Relaxed structures from a DFT study of Ge on As's site at the perfect screw dislocation in GaAs (F-43m)

They can include metastable forms and reference structures, such as a clean host or a free molecule. Learned potentials proposed many of the starting structures, and made any amorphous part.

The defect in the dipole's cell (As287Ga288Ge), relaxed in r2SCAN:
576
Lattice="21.2493 -19.6576 2.0034 20.655 19.6576 -2.0062 0 0 16.0337" pbc="T T T"
Ga 30.107 10.233 -0.971
As 27.776 9.466 -0.756
Ga 13.838 6.894 -0.675
As 13.84 9.344 -0.744
As 25.468 6.18 -0.565
Ga 16.151 10.183 -0.595
Ga 23.123 10.26 -0.569
As 16.147 12.636 -0.56
Ga 25.428 13.558 -0.594
As 18.51 6.124 -0.505
Ga 20.821 6.964 -0.488
As 20.809 9.42 -0.53
As 23.113 12.717 -0.508
Ga 18.454 13.476 -0.473
Ga 18.54 3.671 -0.36
As 18.438 15.93 -0.325
Ga 20.735 16.782 -0.297
Ga 40.727 0.399 0.025
As 20.662 19.232 -0.029
Ga 5.787 0.484 0.111
Ga 30.007 0.546 0.294
As 25.699 -3.655 0.381
Ga 14.12 -2.953 0.383
As 5.687 2.924 0.385
Ga 35.976 3.605 0.437
Ga 28.023 -2.826 0.477
As 33.672 2.728 0.608
Ga 8.001 3.7 0.62
As 11.852 -3.881 0.693
As 8.008 6.164 0.732
As 30.405 -6.957 0.828
Ga 11.81 -6.297 0.774
Ga 31.289 6.955 0.907
As 10.336 9.405 0.979
As 31.291 9.414 0.983
As 9.459 -6.968 1.119
Ga 10.327 6.947 1.063
Ga 32.701 -6.088 1.213
As 28.943 6.253 1.216
Ga 12.669 10.177 1.219
Ge 32.693 -3.649 1.292
As 12.726 2.786 1.33
Ga 28.958 3.83 1.293
Ga 26.616 10.28 1.291
As 15.017 6.091 1.375
Ga 24.304 6.996 1.448
As 17.323 9.379 1.426
As 24.296 9.453 1.419
As 26.615 12.742 1.362
Ga 14.97 13.456 1.432
Ga 7.039 -2.766 1.527
Ga 15.03 3.635 1.521
As 21.992 6.155 1.523
Ga 17.33 6.924 1.476
Ga 19.634 10.218 1.475
As 19.623 12.672 1.525
Ga 21.931 13.514 1.521
As 4.739 -3.639 1.584
Ga 34.989 -2.944 1.585
As 26.668 2.904 1.577
As 10.711 -0.566 1.661
As 19.712 2.851 1.681
Ga 22.015 3.698 1.666
As 21.899 15.967 1.679
As 34.906 -0.483 1.914
Ga 12.944 0.372 1.918
Ga 26.616 0.433 1.896
As 17.503 -0.452 2.024
As 24.345 -0.397 1.981
Ga 2.281 0.439 2.003
Ga 19.796 0.403 1.97
Ga 37.213 0.381 2.008
As 6.957 -0.331 2.095
As 20.007 -16.807 2.296
Ga 22.308 -15.953 2.308
As 22.196 -3.691 2.285
Ga 17.569 -2.904 2.275
Ga 24.499 -2.84 2.321
As 22.283 -13.498 2.446
As 19.921 -6.987 2.443
Ga 22.231 -6.145 2.445
As 15.268 -3.75 2.404
As 37.175 2.822 2.393
Ga 4.533 3.733 2.406
Ga 17.623 -12.745 2.494
Ga 24.593 -12.66 2.518
As 17.618 -10.285 2.545
As 24.591 -10.203 2.547
Ga 19.931 -9.445 2.494
Ga 15.278 -6.205 2.541
As 15.308 -13.585 2.594
As 26.909 -6.903 2.601
As 29.272 -3.619 2.604
Ga 10.61 -2.913 2.613
Ga 26.904 -9.357 2.677
As 9.174 3.015 2.721
Ga 32.482 3.634 2.742
Ga 12.966 -9.476 2.761
As 12.968 -7.026 2.774
Ga 29.242 -6.084 2.766
As 32.477 6.101 2.838
Ga 30.044 0.599 2.903
Ga 30.112 10.248 3.04
Ga 9.074 0.61 3.067
As 11.522 6.111 3.135
As 33.917 -7.042 3.196
Ga 8.288 -6.099 3.188
As 30.133 3.007 3.25
Ga 11.522 3.645 3.23
Ga 31.617 -2.884 3.324
Ga 13.842 6.916 3.34
Ga 27.784 7.009 3.275
As 13.834 9.373 3.272
As 27.783 9.466 3.269
As 8.313 -3.628 3.361
As 25.469 6.186 3.446
Ga 16.151 10.192 3.414
Ga 23.121 10.252 3.439
As 16.143 12.647 3.448
Ga 25.425 13.549 3.406
As 18.504 6.112 3.503
Ga 20.815 6.956 3.518
As 20.807 9.412 3.476
As 23.112 12.708 3.497
Ga 18.452 13.483 3.538
As 36.226 -3.747 3.563
Ga 3.542 -2.833 3.647
As 16.218 2.811 3.585
Ga 18.529 3.657 3.65
Ga 25.493 3.729 3.565
Ga 38.517 -2.908 3.7
As 23.188 2.887 3.687
As 18.43 15.939 3.688
Ga 20.728 16.79 3.718
As 38.456 -0.453 3.949
As 27.917 -0.336 3.875
As 3.386 -0.393 3.991
As 20.961 -0.423 3.997
Ga 16.263 0.372 3.968
Ga 23.24 0.437 3.968
Ga 40.745 0.402 4.002
As 20.638 19.24 3.995
As 13.935 -0.48 4.069
Ga 5.652 0.442 4.075
Ga 33.9 0.362 4.052
As 23.48 -16.77 4.289
Ga 18.827 -15.994 4.331
As 18.737 -3.726 4.293
Ga 21.037 -2.873 4.263
As 31.667 -0.573 4.328
Ga 18.76 -6.18 4.442
As 25.687 -3.637 4.389
Ga 14.076 -2.925 4.39
Ga 27.994 -2.777 4.438
As 5.709 2.91 4.395
As 18.802 -13.538 4.477
As 25.762 -13.47 4.528
Ga 21.113 -12.695 4.459
As 21.105 -10.238 4.5
Ga 23.419 -9.397 4.535
As 16.452 -7.02 4.53
As 23.41 -6.94 4.474
Ga 35.984 3.633 4.459
Ga 14.145 -12.763 4.644
Ga 16.456 -9.476 4.567
Ga 25.726 -6.096 4.561
As 33.682 2.782 4.647
Ga 28.075 -12.647 4.698
As 14.145 -10.31 4.715
As 28.078 -10.196 4.702
As 11.743 -3.661 4.679
Ga 7.996 3.838 4.679
As 30.416 -6.957 4.84
Ga 11.758 -6.146 4.774
As 7.987 6.26 4.755
Ga 30.404 -9.41 4.93
Ga 31.285 6.937 4.907
As 10.339 9.419 4.99
As 31.287 9.4 4.985
As 9.45 -6.945 5.136
Ga 10.333 6.963 5.069
Ga 32.773 -6.285 5.194
As 28.963 6.161 5.236
As 32.8 -3.871 5.284
Ga 28.964 3.693 5.349
Ga 12.667 10.188 5.254
Ga 26.604 10.289 5.297
As 12.72 2.736 5.369
As 15.013 6.07 5.381
As 17.324 9.374 5.429
As 24.292 9.448 5.428
As 26.599 12.741 5.373
Ga 7.059 -2.809 5.5
Ga 15.028 3.608 5.539
As 21.987 6.156 5.531
Ga 17.328 6.915 5.484
Ga 24.299 6.99 5.458
Ga 19.637 10.215 5.481
As 19.63 12.673 5.529
Ga 14.98 13.446 5.453
Ga 21.94 13.518 5.526
As 4.746 -3.655 5.583
Ga 35.073 -2.966 5.587
As 26.646 2.919 5.586
Ga 9.039 0.559 5.673
As 19.711 2.85 5.685
Ga 22.015 3.701 5.669
As 21.914 15.974 5.681
As 35.138 -0.511 5.937
Ga 19.78 0.4 5.947
Ga 26.748 0.476 5.859
As 17.498 -0.46 5.971
As 6.831 -0.388 6.025
As 24.44 -0.38 5.985
Ga 2.276 0.44 6.049
Ga 37.376 0.372 6.018
Ga 12.849 0.331 6.133
As 20.008 -16.807 6.298
Ga 22.308 -15.958 6.311
As 22.207 -3.68 6.303
Ga 17.559 -2.909 6.269
Ga 24.511 -2.825 6.342
As 15.26 -3.759 6.384
As 37.195 2.809 6.392
Ga 4.53 3.732 6.389
As 22.287 -13.502 6.452
Ga 17.629 -12.733 6.506
Ga 24.597 -12.66 6.526
Ga 19.936 -9.437 6.506
As 19.927 -6.98 6.456
Ga 15.275 -6.214 6.535
Ga 22.239 -6.137 6.458
As 15.316 -13.566 6.616
As 17.623 -10.275 6.559
As 24.59 -10.205 6.554
As 26.903 -6.923 6.603
As 29.227 -3.647 6.582
Ga 12.96 -9.483 6.735
Ga 26.909 -9.381 6.679
As 12.958 -7.027 6.721
As 9.169 2.873 6.653
Ga 29.226 -6.104 6.773
Ga 10.608 -3.013 6.825
Ga 32.439 3.639 6.782
As 31.65 -0.588 6.921
As 32.46 6.105 6.853
Ga 30.107 10.233 7.045
As 10.694 -0.588 7.083
As 11.507 6.105 7.138
Ga 8.267 -6.107 7.209
Ga 31.571 -3.016 7.17
Ga 11.478 3.644 7.204
Ga 27.775 7.018 7.248
As 33.912 -7.019 7.27
As 30.127 2.87 7.335
Ga 13.839 6.891 7.342
As 13.843 9.343 7.273
As 27.776 9.466 7.26
As 8.271 -3.649 7.401
Ga 16.156 10.178 7.421
Ga 23.125 10.259 7.448
Ga 25.43 13.558 7.422
As 18.512 6.122 7.513
As 25.468 6.179 7.452
Ga 20.822 6.963 7.529
As 20.811 9.419 7.486
As 16.153 12.632 7.458
As 23.115 12.717 7.509
Ga 18.461 13.474 7.544
As 36.217 -3.758 7.607
Ga 3.561 -2.825 7.648
As 16.243 2.815 7.602
Ga 25.488 3.723 7.6
Ga 38.514 -2.911 7.72
As 23.179 2.887 7.693
Ga 18.541 3.67 7.658
As 18.44 15.928 7.693
Ga 20.738 16.782 7.72
Ga 33.806 0.322 7.862
Ga 23.231 0.436 7.942
As 38.451 -0.462 8.02
As 3.486 -0.381 8.004
As 20.934 -0.418 7.99
As 27.787 -0.391 7.962
Ga 16.427 0.38 7.972
Ga 40.73 0.4 8.042
As 20.662 19.232 7.988
As 14.186 -0.503 8.057
Ga 5.788 0.485 8.128
As 23.474 -16.766 8.301
Ga 18.836 -15.991 8.339
As 18.72 -3.719 8.299
Ga 21.021 -2.869 8.267
Ga 29.995 0.555 8.323
Ga 18.75 -6.176 8.449
As 25.701 -3.654 8.4
Ga 14.12 -2.954 8.4
As 5.688 2.925 8.402
As 18.809 -13.537 8.484
As 25.764 -13.469 8.54
Ga 21.117 -12.696 8.465
As 21.108 -10.24 8.507
Ga 23.421 -9.401 8.544
As 16.438 -7.013 8.54
As 23.412 -6.945 8.484
Ga 28.019 -2.813 8.489
Ga 35.979 3.605 8.451
Ga 16.445 -9.472 8.577
Ga 25.728 -6.109 8.571
As 33.673 2.732 8.624
Ga 8.002 3.7 8.636
Ga 14.131 -12.748 8.657
Ga 28.072 -12.626 8.742
As 14.124 -10.284 8.724
As 28.078 -10.177 8.729
As 11.851 -3.881 8.71
As 8.008 6.166 8.75
Ga 11.81 -6.297 8.79
Ga 30.412 -9.403 8.947
As 30.406 -6.94 8.851
Ga 31.289 6.954 8.923
As 10.335 9.405 9
As 31.291 9.413 9
As 9.459 -6.969 9.136
Ga 10.328 6.946 9.08
Ga 32.716 -6.141 9.221
As 28.942 6.255 9.233
Ga 12.667 10.179 9.23
As 32.698 -3.657 9.317
As 12.726 2.786 9.347
Ga 28.956 3.832 9.31
Ga 26.616 10.279 9.308
As 15.017 6.09 9.391
As 17.324 9.377 9.443
As 24.297 9.453 9.436
As 26.616 12.742 9.379
Ga 14.979 13.448 9.449
Ga 7.041 -2.766 9.543
Ga 15.03 3.633 9.538
As 21.993 6.154 9.541
Ga 17.331 6.922 9.493
Ga 24.305 6.996 9.464
Ga 19.636 10.216 9.491
As 19.625 12.67 9.542
Ga 21.933 13.513 9.537
As 4.742 -3.639 9.6
Ga 35.034 -2.929 9.604
As 26.667 2.904 9.594
As 10.711 -0.567 9.678
As 19.713 2.85 9.698
Ga 22.016 3.698 9.683
As 21.904 15.966 9.694
As 34.893 -0.483 9.927
Ga 12.944 0.371 9.935
Ga 26.613 0.433 9.917
As 17.503 -0.452 10.041
As 24.342 -0.396 9.998
Ga 2.282 0.438 10.02
Ga 19.797 0.403 9.988
Ga 37.217 0.37 10.025
As 6.957 -0.331 10.111
As 20.007 -16.807 10.312
Ga 22.309 -15.952 10.325
As 22.195 -3.69 10.302
Ga 17.568 -2.904 10.293
Ga 24.498 -2.839 10.34
As 15.268 -3.75 10.421
As 37.168 2.813 10.408
Ga 4.532 3.733 10.424
As 22.284 -13.498 10.463
Ga 17.624 -12.745 10.511
Ga 24.595 -12.659 10.535
Ga 19.931 -9.445 10.51
As 19.921 -6.987 10.459
Ga 22.231 -6.145 10.462
As 15.309 -13.586 10.611
As 17.618 -10.285 10.562
As 24.594 -10.2 10.563
As 26.914 -6.9 10.62
Ga 15.278 -6.205 10.558
As 29.268 -3.619 10.626
Ga 10.61 -2.913 10.63
Ga 26.908 -9.356 10.696
As 9.174 3.015 10.738
Ga 12.965 -9.476 10.778
As 12.968 -7.026 10.791
Ga 29.247 -6.09 10.802
Ga 32.481 3.635 10.762
Ga 30.03 0.609 10.918
As 32.477 6.102 10.855
Ga 9.074 0.61 11.084
Ga 30.112 10.249 11.056
As 33.916 -7.03 11.222
Ga 8.288 -6.099 11.204
Ga 11.522 3.644 11.246
As 11.521 6.11 11.152
As 30.13 3.013 11.27
Ga 27.783 7.01 11.292
As 13.83 9.376 11.285
As 27.783 9.466 11.286
As 8.314 -3.628 11.378
Ga 31.572 -2.902 11.382
Ga 13.84 6.918 11.353
Ga 16.149 10.191 11.429
Ga 25.425 13.549 11.423
As 18.504 6.112 11.52
As 25.469 6.186 11.463
Ga 20.816 6.956 11.535
As 20.807 9.412 11.494
Ga 23.121 10.251 11.456
As 16.141 12.645 11.468
As 23.112 12.708 11.515
As 36.218 -3.756 11.592
As 16.218 2.811 11.602
Ga 25.494 3.73 11.583
Ga 18.451 13.482 11.553
Ga 38.518 -2.91 11.714
Ga 3.546 -2.833 11.662
As 23.188 2.887 11.705
Ga 18.529 3.656 11.667
As 18.435 15.937 11.699
Ga 20.731 16.789 11.73
As 27.914 -0.338 11.894
As 38.455 -0.457 11.968
As 3.387 -0.394 12.008
As 20.962 -0.423 12.015
Ga 16.263 0.372 11.985
Ga 23.241 0.437 11.987
Ga 40.745 0.399 12.019
As 20.637 19.238 12.012
As 13.935 -0.48 12.086
Ga 5.652 0.441 12.091
Ga 33.903 0.365 12.078
As 23.48 -16.77 12.306
Ga 18.823 -16.001 12.347
As 18.737 -3.726 12.31
Ga 21.037 -2.873 12.28
As 31.665 -0.553 12.327
As 25.69 -3.637 12.401
Ga 14.076 -2.925 12.407
As 5.708 2.909 12.411
As 18.8 -13.543 12.494
As 25.761 -13.471 12.545
Ga 21.111 -12.698 12.476
As 21.103 -10.24 12.516
As 16.452 -7.021 12.547
As 23.41 -6.941 12.49
Ga 18.76 -6.181 12.458
Ga 27.999 -2.778 12.477
Ga 35.984 3.631 12.478
Ga 16.456 -9.476 12.583
Ga 23.418 -9.399 12.551
Ga 25.726 -6.097 12.58
Ga 14.145 -12.763 12.661
Ga 28.074 -12.649 12.716
As 14.145 -10.31 12.731
As 28.076 -10.198 12.722
As 11.743 -3.661 12.696
As 33.682 2.784 12.665
Ga 7.996 3.836 12.696
Ga 11.758 -6.146 12.791
As 7.986 6.257 12.773
As 30.414 -6.962 12.869
Ga 31.284 6.938 12.925
Ga 30.402 -9.414 12.954
As 10.337 9.415 13.01
As 31.288 9.401 13.002
Ga 10.332 6.961 13.086
As 9.45 -6.945 13.153
Ga 32.769 -6.286 13.229
As 32.788 -3.872 13.3
As 28.963 6.163 13.254
Ga 12.665 10.193 13.269
Ga 26.603 10.289 13.314
As 12.719 2.736 13.385
Ga 28.962 3.696 13.371
As 15.011 6.073 13.396
As 17.321 9.375 13.447
As 24.292 9.448 13.445
As 26.599 12.742 13.391
Ga 7.059 -2.809 13.517
As 21.987 6.156 13.548
Ga 17.326 6.917 13.501
Ga 24.298 6.991 13.475
Ga 19.634 10.216 13.498
As 19.627 12.673 13.546
Ga 14.967 13.452 13.469
Ga 21.938 13.517 13.542
As 4.746 -3.655 13.6
Ga 35.067 -2.969 13.619
As 26.646 2.92 13.604
Ga 15.027 3.61 13.554
Ga 9.038 0.558 13.69
As 19.711 2.85 13.703
Ga 22.015 3.702 13.687
As 21.912 15.974 13.697
Ga 26.752 0.477 13.883
As 17.498 -0.46 13.988
As 35.136 -0.514 13.958
As 6.831 -0.388 14.042
As 24.443 -0.38 14.002
Ga 19.78 0.4 13.964
Ga 37.375 0.37 14.04
Ga 2.274 0.437 14.066
Ga 12.848 0.331 14.15
As 20.006 -16.81 14.316
Ga 22.306 -15.961 14.328
As 22.209 -3.681 14.318
Ga 17.559 -2.909 14.286
As 15.26 -3.759 14.401
Ga 24.514 -2.826 14.357
As 37.194 2.808 14.411
Ga 4.527 3.728 14.405
As 22.285 -13.505 14.469
Ga 17.629 -12.734 14.523
Ga 24.595 -12.663 14.543
Ga 19.935 -9.438 14.522
As 19.927 -6.98 14.473
Ga 22.239 -6.138 14.474
As 15.316 -13.568 14.632
As 17.623 -10.276 14.576
As 24.586 -10.208 14.57
As 26.899 -6.927 14.62
Ga 15.275 -6.214 14.552
As 29.228 -3.644 14.592
Ga 26.904 -9.384 14.698
As 12.958 -7.026 14.738
As 9.169 2.872 14.67
Ga 12.96 -9.482 14.752
Ga 29.22 -6.104 14.802
Ga 10.608 -3.013 14.843
Ga 32.437 3.641 14.806
As 31.646 -0.61 14.908
As 32.46 6.107 14.87
As 10.694 -0.588 15.1
Ga 8.267 -6.106 15.226
Ga 31.57 -3.036 15.231
Ga 11.477 3.644 15.222
As 11.506 6.104 15.155
As 33.9 -7.024 15.303
Ga 27.775 7.019 15.267
As 8.271 -3.649 15.419
As 30.127 2.868 15.352
As 36.226 -3.757 15.629
As 16.242 2.817 15.618
Ga 25.488 3.723 15.618
Ga 38.515 -2.914 15.729
Ga 3.559 -2.826 15.665
As 23.18 2.887 15.71
Ga 33.794 0.308 15.886
As 38.451 -0.464 16.04
As 3.485 -0.382 16.02
As 20.935 -0.419 16.007
As 27.793 -0.397 15.98
Ga 16.426 0.381 15.988
Ga 23.233 0.435 15.959
As 14.185 -0.503 16.073
As 23.472 -16.769 16.318
As 18.721 -3.719 16.315
Ga 21.024 -2.869 16.283
Ga 18.834 -15.992 16.357
As 18.807 -13.538 16.501
Ga 21.116 -12.697 16.482
As 21.106 -10.242 16.524
As 23.409 -6.947 16.5
Ga 18.75 -6.176 16.466
As 25.76 -13.475 16.556
Ga 16.445 -9.471 16.593
Ga 23.419 -9.402 16.561
As 16.439 -7.013 16.556
Ga 25.725 -6.11 16.587
Ga 14.131 -12.748 16.674
As 14.124 -10.283 16.74
As 28.069 -10.188 16.746
Ga 28.065 -12.633 16.759
Ga 30.398 -9.407 16.961
